DFT results

## rhombohedral La21Cr8Sn7C12 [R3m]
r²SCAN results
nearest-neighbour Cr–C distance: 1.92 Å
nearest-neighbour La–C distance: 2.56 Å
nearest-neighbour La–Sn distance: 3.39 Å

## rhombohedral Ba2SrZn2Ga2 [R-3m]
r²SCAN+rVV10 results
nearest-neighbour Zn–Ga distance: 2.64 Å
nearest-neighbour Sr–Zn distance: 3.31 Å
nearest-neighbour Ba–Ga distance: 3.40 Å

## hexagonal Sc3Zn4Si2 [P-62m]
r²SCAN results
nearest-neighbour Zn–Si distance: 2.50 Å
dNN(Zn–Zn): 2.57 Å
nearest-neighbour Sc–Zn distance: 2.79 Å

## monoclinic Ba2CuMgFe2F14 [C2/c]
r²SCAN+U results
nearest-neighbour Cu–F distance: 1.91 Å
nearest-neighbour Fe–F distance: 1.91 Å
nearest-neighbour Mg–F distance: 2.06 Å
nearest-neighbour Ba–F distance: 2.65 Å

## CrSb2F [I4/mmm]
r²SCAN results
nearest-neighbour Cr–Sb distance: 2.88 Å
nearest-neighbour Sb–F distance: 2.88 Å

## orthorhombic Ni5In3Sn2 [Cmcm]
r²SCAN results
nearest-neighbour Ni–In distance: 2.58 Å
nearest-neighbour Ni–Sn distance: 2.58 Å

## Ba2Mg12Zn5 [R-3m]
r²SCAN results
dNN(Zn–Zn): 2.64 Å
nearest-neighbour Mg–Zn distance: 2.86 Å
nearest-neighbour Ba–Mg distance: 3.63 Å

## tetragonal Nb5Fe4Si4 [I4/m]
r²SCAN results
nearest-neighbour Fe–Si distance: 2.35 Å
nearest-neighbour Nb–Si distance: 2.59 Å

## orthorhombic V2NiPt5 [Pbam]
r²SCAN results
nearest-neighbour Ni–Pt distance: 2.64 Å
nearest-neighbour V–Pt distance: 2.64 Å

## Pm2O3 [C2/m]
r²SCAN results
nearest-neighbour Pm–O distance: 2.28 Å

## orthorhombic C9H14Cl3HgN [Ama2]
r²SCAN+rVV10 results
nearest-neighbour H–C distance: 1.08 Å
dNN(C–C): 1.39 Å
nearest-neighbour N–C distance: 1.49 Å
nearest-neighbour Hg–Cl distance: 2.41 Å

## monoclinic Ag3PdBr2Cl6 [C2/m]
r²SCAN results
nearest-neighbour Pd–Cl distance: 2.33 Å
nearest-neighbour Ag–Br distance: 2.62 Å

## tetragonal Fe3Au4 [I4/mmm]
r²SCAN results
dNN(Fe–Fe): 2.47 Å
nearest-neighbour Fe–Au distance: 2.70 Å

## orthorhombic Ru4ZnP2 [Pnma]
r²SCAN results
nearest-neighbour Ru–P distance: 2.29 Å
nearest-neighbour Ru–Zn distance: 2.59 Å

## orthorhombic Fr2FeSe2 [Ibam]
r²SCAN+rVV10 results
nearest-neighbour Fe–Se distance: 2.48 Å
nearest-neighbour Fr–Se distance: 3.58 Å

## orthorhombic FeIr5 [Amm2]
r²SCAN results
nearest-neighbour Fe–Ir distance: 2.66 Å
dNN(Ir–Ir): 2.67 Å

## monoclinic Sr2ScNpO6 [P21/c]
r²SCAN results
nearest-neighbour Sc–O distance: 2.12 Å
nearest-neighbour Np–O distance: 2.14 Å
nearest-neighbour Sr–O distance: 2.51 Å

## triclinic C18H9Cl3N6O3 [P-1]
r²SCAN+rVV10 results
nearest-neighbour C–H distance: 1.08 Å
nearest-neighbour C–N distance: 1.32 Å
nearest-neighbour C–O distance: 1.35 Å
dNN(C–C): 1.38 Å
nearest-neighbour C–Cl distance: 1.73 Å

## tetragonal LaRhAuGe2 [P4/nmm]
r²SCAN results
nearest-neighbour Rh–Ge distance: 2.40 Å
nearest-neighbour Au–Ge distance: 2.69 Å
nearest-neighbour La–Ge distance: 3.30 Å

## tetragonal La5AlGe2 [I4/mcm]
r²SCAN results
dNN(Ge–Ge): 2.79 Å
nearest-neighbour La–Ge distance: 3.14 Å
nearest-neighbour La–Al distance: 3.37 Å

## cubic Sr3Pt3Bi4 [I-43d]
r²SCAN+rVV10 results
nearest-neighbour Pt–Bi distance: 2.85 Å
nearest-neighbour Sr–Pt distance: 3.15 Å

## orthorhombic Zr3FeGe2 [Pnma]
r²SCAN results
nearest-neighbour Fe–Ge distance: 2.42 Å
nearest-neighbour Zr–Fe distance: 2.64 Å
nearest-neighbour Zr–Ge distance: 2.77 Å

## LaPaGe2O8 [I-4m2]
r²SCAN results
nearest-neighbour Ge–O distance: 1.75 Å
nearest-neighbour Pa–O distance: 2.28 Å
nearest-neighbour La–O distance: 2.38 Å

## monoclinic Bi5O7F [C2/m]
r²SCAN+rVV10 results
nearest-neighbour Bi–O distance: 2.09 Å
nearest-neighbour Bi–F distance: 2.83 Å

## orthorhombic Rb2PtAuO4 [Amm2]
r²SCAN results
nearest-neighbour Au–O distance: 1.99 Å
nearest-neighbour Pt–O distance: 1.99 Å
nearest-neighbour Rb–O distance: 2.82 Å

## monoclinic LaBi3Ti3O12 [Pc]
r²SCAN results
nearest-neighbour Ti–O distance: 1.76 Å
nearest-neighbour Bi–O distance: 2.19 Å
nearest-neighbour La–O distance: 2.46 Å

## monoclinic C8H16CuIN4S2 [C2/c]
r²SCAN+rVV10 results
nearest-neighbour N–H distance: 1.02 Å
nearest-neighbour H–C distance: 1.09 Å
nearest-neighbour N–C distance: 1.34 Å
nearest-neighbour C–S distance: 1.71 Å
nearest-neighbour Cu–S distance: 2.19 Å
nearest-neighbour Cu–I distance: 2.56 Å

## rhombohedral K3Mn2I8 [R-3m]
r²SCAN+U+rVV10 results
nearest-neighbour Mn–I distance: 2.64 Å
nearest-neighbour K–I distance: 3.34 Å

## monoclinic AgAuSe2 [C2/m]
r²SCAN results
nearest-neighbour Au–Se distance: 2.51 Å
nearest-neighbour Ag–Se distance: 2.56 Å

## tetragonal ordered La7In0.5Al0.5 [P4/mmm]
r²SCAN results
nearest-neighbour La–Al distance: 3.57 Å
dNN(La–La): 3.59 Å
nearest-neighbour La–In distance: 3.62 Å

## tetragonal ordered ScIn0.2Ga0.8 [P4/mmm]
r²SCAN results
nearest-neighbour Sc–Ga distance: 2.89 Å
nearest-neighbour Sc–In distance: 3.09 Å

## cubic Cs2TlRuCl6 [Fm-3m]
r²SCAN+rVV10 results
nearest-neighbour Ru–Cl distance: 2.37 Å
nearest-neighbour Tl–Cl distance: 2.95 Å
nearest-neighbour Cs–Cl distance: 3.77 Å